compound & symmetry & functional & volume [Å³ per atom] \\
\hline
NaTaAs2 & I-42d & rSCAN & 29.4 \\